Calculations on a neutral Rh vacancy defect (VRh) in ScRh2Cd in Fm-3m with DFT-r2SCAN yield a change in total supercell magnetisation on introducing a vacancy of 0.00 μ_B. With DFT-r2SCAN, we obtain for V11Cr4 in P4_2/mnm a shear modulus of 55 GPa and a Young's modulus E of 151 GPa. Calculations on CaIrGe3 in I4mm with DFT-r2SCAN yield a density of 7.67 g/cm3, an E_compound − E_competing phases of 1 meV per atom, an atomization energy per atom of 4.70 eV/atom and a Fermi-level density of states of 0.32 per eV per atom. With DFT-r2SCAN, we obtain for a neutral Ca vacancy defect (VCa) in Ca5Sb2Te2 in Cmce a change in total supercell magnetisation on introducing a vacancy of 0.00 μ_B. With DFT-r2SCAN, we obtain for CaIrAl4Si2 in P4/mmm a density of 4.59 g/cm3, an E_compound − E_competing phases of -34 meV per atom, an atomization energy per atom of 4.71 eV/atom and a Fermi-level density of states of 0.18 per eV per atom. With DFT-r2SCAN, we obtain for MgNi3C in Pm-3m (remark: the magnetic order is undecided) a site magnetic moment (max.) of 0.16 μ_B, a net magnetization of 0.12 T, an absolute spin polarisation at the Fermi level of 65 % and an energy advantage of parallel spin alignment over the best alternative arrangement of 1 meV per magnetic atom. Calculations on zircon-type YVO4 with r2SCAN+U yield a formation enthalpy of -3.22 eV/atom. With DFT-HSE06, we obtain for BaMg3GeN4 in Cm a V/N of 13.6 Å³/atom. Calculations on Ta4C3 in R3m with DFT-r2SCAN (remark: −1.94 eV on another face) yield an E_ad of F using r²SCAN of -2.37 eV. Calculations on the (101) surface plane of TiAuGa2 in P4/mmm with DFT-r2SCAN yield an E_surf of 1.35 J/m². With HSE06+D3, we obtain for Bi4MgTe7 in P-3m1 a calculated bandgap of 0.77 eV. Calculations on LaAsOS2 in P4/nmm with rev-vdW-DF2 yield a net spin moment of 0.00 μB/atom. With DFT-r2SCAN, we obtain for Ca2GdO3 in P-3m1 a density of 5.65 g/cm3, an E_compound − E_competing phases of 73 meV per atom, an atomization energy per atom of 5.89 eV/atom and a Fermi-level density of states of 0.17 per eV per atom. Calculations on La7ScTi8Sb8O48 in P312 with DFT-r2SCAN yield a formation enthalpy of -2.82 eV/atom. Calculations on La2(CN2)3 in C2/m with DFT-r2SCAN yield a net spin moment of 0.00 μB/atom. Calculations on W13Mo3 in Amm2 with RPBE yield a H adsorption energy (RPBE) of -0.63 eV, a N adsorption energy (RPBE) of -1.68 eV and a RPBE adsorption energy difference E_ads(H) − E_ads(N) of 1.05 eV.